Simulation summary

Q: What does HISS give for an O vacancy near the interface of amorphous Y2O3 on amorphous SiO2 (4.3 Å into the amorphous SiO2 from interface 1, at a site bonded to 2 Si, Fermi level at the VBM of amorphous Y2O3, against O2 molecules) (remark: one site in one model; not converged with the cell's size; not checked against measurements)?
A: The formation energy of the defect with charge q = +2 is 1.65 eV.

Task: estimate the DD-PBE0 on HSE06 geometries result for aluminum incorporated on the lanthanum sublattice next to zirconium incorporated on the lanthanum sublattice in hexagonal La$_{2}$O$_{3}$ (charge 0, spin 1/2, about Cs symmetry, nucleus: Al with 4 O at 1.78 to 1.84 Å, 1 Zr at 3.12 Å and 2 La at 3.23 Å, part of the defect, 3.12 Å from the atom with the most spin) (remark: this charge is never the stable one; the isotropic part lacks core polarization).
Answer: isotropic ²⁷Al HFCC 44.3 MHz and ²⁷Al dipolar hyperfine coupling b (A$_{∥}$ = a$_{iso}$ + 2b) 0.62 MHz

Q: What does DFT (r2SCAN) give for AlN with dual cation substitution by Ca (16.7%) and Hf (16.7%) in the layered-hexagonal (h-BN-type) phase, layers held planar (in-plane lattice fixed to that of wurtzite (0001) at +2% biaxial strain, one Al$_{32}$Ca$_{8}$Hf$_{8}$N$_{48}$ special quasirandom structure) (remark: not checked against measurements)?
A: The a-axis length is 3.369 Å and the unit-cell edge c is 4.556 Å.

Task: estimate the PBEsol on r2SCAN geometries result for an interstitial Fe atom in amorphous hydrogenated silicon carbonitride, a-SiCN:H, containing 39 at.% H (charge q = +1, E$_{F}$ − E$_{VBM}$ = E$_{g}$/2, mean of the per-cell minimum-energy sites) (remark: not checked against measurements; the glass is a bond-switching model; the glass settled further in some cells).
Answer: solution energy referenced to bulk Fe 3.09 eV and solution energy relative to an isolated Fe atom -2.56 eV

Q: What does HSE06 on r2SCAN+rVV10 geometries give for Ca-doped layered hexagonal ZnO (25% of cation sites, layers held flat) (in-plane lattice fixed to that of wurtzite (0001) at 0% biaxial strain, one Zn$_{36}$Ca$_{12}$O$_{48}$ special quasirandom structure) (remark: not checked against measurements)?
A: The anion-aligned VBM shift from the wurtzite film is 0.01 eV and the conduction band offset (this phase's CBM minus the wurtzite film's, aligned on the anions) is 0.32 eV.

Task: estimate the RPBE+D4 result for S dopant at the coincidence-site-lattice interface between Mo(110) and two stacked graphene sheets (a single solute atom per 1.12 nm², 16:22 in-plane cell ratio, misoriented by 6.2°, graphene strained -0.1%/-2.6%) (remark: the same calculation in r2SCAN missed its lab check; an idealized interface, with no sites tried inside the graphene; its dispersion energy is unsure; its electronic state is unsure).
Answer: Rice-Wang strengthening energy per solute atom (negative if embrittling) with the solute on the graphene fracture surface 3.88 eV

Q: What does B3LYP-D4/C-PCM give for the second transition state in the aqueous oxidation of the Si-C bond of Si(OH)F2-CH3 (a cluster model of a low-k organosilicate) by peracetic acid (3 further explicit waters, etchant at 1 mol/L, multistep oxidation; at this point: C-O forms, Si-C breaks and O-O breaks)?
A: The length of the Si–C bond to the leaving group is 2.015 Å and the imaginary frequency magnitude is 597 cm-1.

Task: estimate the DFT (PBEsol) result for the MgO(100)-supported Nb_6 cluster (bare support) (lowest total energy among the structures sampled, no cluster-surface reaction) (remark: the same calculation in r2SCAN+rVV10 missed its lab check; the program warned about an electronic state).
Answer: E$_{b}$/n relative to isolated gas-phase atoms (positive = bound) 5.33 eV

Task: estimate the TASK result for a Si vacancy (V_Si) near the interface of SiO$_{2}$ with the polar basal faces of 4H-SiC (0.7 Å from the SiO$_{2}$/4H-SiC(0001) Si-face interface (interface 1), on the 4H-SiC side) (remark: one site in one model; a metastable level in HSE06; the defect moves or rebonds away from this site; includes a wider rearrangement of the stack; its rebonding leaves an atom further out short of a bond; a broken-symmetry spin state; the same calculation in HSE06 missed its lab check).
Answer: defect level (0/-1) above E$_{V}$ of 4H-SiC 1.40 eV

Task: estimate the rev-vdW-DF2 result for a bilayer of MoSiGeN4 (N-Ge-N-Mo-N-Si-N from the bottom) on WSi2N4 midway between AbBcBbA BaAcAaB and AbBcBbA CbBaBbC stacking (atomic planes listed from the bottom, A/B/C for anions, layers strained to share one in-plane unit cell) (remark: not checked against measurements).
Answer: E − E(AbBcBbA BaAcAaB) 29.79 meV per unit cell, interlayer spacing d (between the facing atomic planes) 3.037 Å and electrostatic potential jump from the vacuum below to the vacuum above 573.2 mV

Q: What does HSE06 on r2SCAN geometries give for an O atom (neighbours Ga at 1.91 Å (which has 4 O), Zn at 2.03 Å (4 O), Zn at 2.10 Å (4 O), Zn at 2.11 Å (4 O); 4.36 Å from the defect) at an O vacancy holding one H (charge 0; as H on metal; the missing O was bonded to 1 In and 2 Zn; nearest metals Zn at 1.6 Å, In at 2.1 Å, In at 2.5 Å, Ga at 3.0 Å and Zn at 3.0 Å) in amorphous InGaZnO_x (In/Ga/Zn molar ratio 1/1/4) (remark: a learned potential made the glass; this form is never the stable one in HSE06)?
A: The N$_{s}$↑ − N$_{s}$↓ in the atom's PAW sphere is 0.005 electrons and the p-projected spin density integrated over the atomic PAW sphere is 0.036 electrons.

Q: What does r2SCAN molecular dynamics give for the recoil ejection of TiO2 from the surface of initially bare TiN(100), then modified (N replaced by O: 5.6 per nm²) (kick along the outward normal to the group TiO2 as a whole with ligands that it shared with its neighbours, which has 3 Ti-N and 8 O-Ti bonds to the surface and whose Ti lies 0.27 Å below the highest atom, 0.71 nm² cell at 0 K, one trajectory after a recoil of 17.42 eV)?
A: The Δz(TiO$_{2}$, t = 79.86 fs) is 3.51 Å, the Δz(TiO$_{2}$, t = 99.89 fs) is 4.00 Å and the Δz(TiO$_{2}$, t = 122.47 fs) is 4.51 Å.